| Formula | Symmetry | Theory | Shear modulus μ [GPa] | Young modulus [GPa] |
|---|---|---|---|---|
| InAl2As3 | Cmc21 | r2SCAN meta-GGA | 38 | 97 |